hexagonal Y4N3S [P63/mmc] by DFT-r2SCAN -> reflectance trough wavelength 590 nm, reflectance at the dip 5 %
monoclinic Zn2Ni4Y3 [C2/m] by DFT-r2SCAN (remark: metallic, and in good metals electrons carry most of the heat) -> Pugh's ratio B/G 2.93, longitudinal sound velocity 4.67 km s⁻¹, sound velocity vT (shear mode) 2.26 km s⁻¹, mean sound velocity vm 2.54 km s⁻¹, Debye temperature (ΘD) 291 K, minimum lattice thermal conductivity 0.76 W/m·K
tetragonal Pt3RhLa2Sb4 [P-4m2] by DFT-r2SCAN -> volume-specific absorption cross-section σ_abs/V of a small sphere in H₂O (400–700 nm) 17 μm²/μm³, volume-specific absorption cross-section σ_abs/V of a small sphere in H₂O (700–1350 nm) 6.9 μm²/μm³
monoclinic ZrSc2Tl2Se6 [C2/m] by r2SCAN+rVV10 -> ⟨q_Bader⟩(Tl) 0.62 e, ⟨q_Bader⟩(Sc) 1.79 e, ⟨q_Bader⟩(Zr) 2.06 e, ⟨q_Bader⟩(Se) -1.15 e
Au7Zn2Ga2 [C2/m] by DFT-r2SCAN -> volume-specific absorption cross-section σ_abs/V of a small sphere in H₂O (400–700 nm) 17 μm²/μm³, volume-specific absorption cross-section σ_abs/V of a small sphere in H₂O (700–1350 nm) 3.6 μm²/μm³
monoclinic VLiO2 [C2/m] by DFT-HSE06 -> theoretical E_gap 2.39 eV
TiPt6Sn [P4/mmm] by DFT-r2SCAN -> formation energy from the elements -0.67 eV per atom
orthorhombic Ag6Y5Ba [Cmmm] by DFT-r2SCAN -> ε′(633 nm) -2.8, imaginary part of the dielectric function at 633 nm 6.6
tetragonal Au4ZrSc5 [P4/mmm] by DFT-r2SCAN -> unscreened plasma frequency 4.04 eV, Fermi-surface rms average of vF 4.12 ×10⁵ m/s, resistivity–mean free path product (ρλ) 13.5 ×10⁻¹⁶ Ω m², lowest Drude plasma frequency 2.40 eV, highest plasma frequency ωp in any direction 4.65 eV, resistivity scaling figure of merit ρλ for the best axis 10.6 ×10⁻¹⁶ Ω m²
orthorhombic MnBa2S3F2 [Pnma] by DFT-r2SCAN -> closest Mn–S contact distance 2.15 angstrom, closest Ba–F contact distance 2.65 angstrom
monoclinic EuKRb2F6 [P21/c] by DFT-r2SCAN -> Eu magnetic moment 5.87 Bohr magnetons
orthorhombic N2H8MoS4 [Pnma] by r2SCAN+rVV10 -> energy spacing of the two uppermost valence bands 0.00 eV
monoclinic CrYLaN4 [P21/m] by DFT-r2SCAN -> Vzz(Cr) 2.33 ×10²¹ V/m², asymmetry parameter of the electric field gradient at Cr 0.47, absolute value of the nuclear quadrupole coupling constant of chromium 8.45 MHz, maximum chromium nuclear quadrupole resonance (NQR) frequency 4.38 MHz
orthorhombic IrNi2Co [Pmm2] by DFT-r2SCAN -> unscreened plasma frequency 5.18 eV, Fermi-surface rms average of vF 3.30 ×10⁵ m/s, resistivity–mean free path product (ρλ) 7.86 ×10⁻¹⁶ Ω m², lowest Drude plasma frequency 4.57 eV, highest plasma frequency ωp in any direction 5.84 eV, resistivity scaling figure of merit ρλ for the best axis 6.28 ×10⁻¹⁶ Ω m²
rhombohedral Ga3MnSc4 [R-3m] by DFT-r2SCAN -> Vzz(Mn) -2.47 ×10²¹ V/m², asymmetry parameter of the electric field gradient at Mn 0.00, absolute value of the nuclear quadrupole coupling constant of manganese 19.7 MHz, maximum manganese nuclear quadrupole resonance (NQR) frequency 5.92 MHz
monoclinic HfNpCe2N6 [P21/c] by DFT-r2SCAN -> Np spin moment magnitude (with SOC) 0.96 Bohr magnetons
K3CdB5O10 [P21/c] by DFT-r2SCAN -> number of electrons in occupied 2p states per O atom 5.0, occupied O 2p band center relative to the valence band maximum -2.75 eV
Fe6Zn2Al [C2/m] by DFT-r2SCAN -> magnetic moment per atom 1.66 Bohr magnetons per atom
tetragonal PtIrLaP2 [P4/nmm] by DFT-r2SCAN -> unscreened Drude plasma energy 4.32 eV, lowest bare plasma energy over all polarisations 2.96 eV, position of the lowest plasmon resonance 17.73 eV, opaque-surface solar absorptance α_sol 50 %, daylight transmittance of a 10 nm film 38 %, spectral width of the indefinite-permittivity range 0.00 eV
trigonal ZrTlLiBr6 [P-31c] by r2SCAN+rVV10 -> formation energy from the elements -1.48 eV per atom
tetragonal Sn3PtPd4Ba2 [P-4m2] by DFT-r2SCAN -> unscreened Drude plasma energy 4.41 eV, lowest bare plasma energy over all polarisations 2.70 eV, position of the lowest plasmon resonance 11.23 eV, −ε1/ε2 at 633 nm 0.39, opaque-surface solar absorptance α_sol 39 %, daylight transmittance of a 10 nm film 38 %
orthorhombic ZnCu2Sc2 [Immm] by DFT-r2SCAN -> atomic volume 16.7 Å³ per atom
orthorhombic Pd2Sc5 [Cccm] by DFT-r2SCAN -> spectral width of the indefinite-permittivity range 0.00 eV, mean imaginary part of the interband dielectric function from 800 to 2500 nm 32
trigonal Nb2LaFr3O8 [P-3m1] by DFT-HSE06 -> theoretical smallest valence-to-conduction band separation at the same k-point 5.73 eV, theoretical band gap including spin-orbit coupling 5.64 eV, theoretical direct gap Eg,dir with spin-orbit coupling included 5.68 eV
monoclinic CdBa2Cl6 [P21/c] by r2SCAN+rVV10 -> formation energy from the elements -2.48 eV per atom
rhombohedral SnTl3K3O8 [R-3m] by DFT-r2SCAN -> hole eff. mass (ab plane) 1.7 mₑ, hole effective mass along the c axis 6.1 mₑ
orthorhombic PtPd3Ge2 [Ibam] by DFT-r2SCAN -> CIELAB lightness L* 78, a* 5, yellowness (b*) 6, CIELAB chroma C* 7
Sn2TeSe [R3m] by r2SCAN+rVV10 -> Vzz(Te) 4.44 ×10²¹ V/m², asymmetry parameter of the electric field gradient at Te 0.00, Vzz(Se) -6.27 ×10²¹ V/m², asymmetry parameter of the electric field gradient at Se 0.00
monoclinic C16H20O [P21] by DFT-r2SCAN -> electronic band gap at the r2SCAN level without SOC 4.15 eV
trigonal AcLi2KAs2 [P-3m1] by DFT-HSE06 -> theoretical E_gap 1.57 eV
rhombohedral InPd4Mg2Sb [R-3m] by DFT-r2SCAN -> absolute value of the nuclear quadrupole coupling constant of indium 12.1 MHz, maximum indium nuclear quadrupole resonance (NQR) frequency 2.02 MHz, Vzz(Sb) 0.82 ×10²¹ V/m², asymmetry parameter of the electric field gradient at Sb 0.00, absolute value of the nuclear quadrupole coupling constant of antimony 10.8 MHz, maximum antimony nuclear quadrupole resonance (NQR) frequency 3.23 MHz
monoclinic C17H14O2 [Cc] by r2SCAN+rVV10 -> ⟨q_Bader⟩(C) 0.05 e, ⟨q_Bader⟩(H) 0.11 e, ⟨q_Bader⟩(O) -1.21 e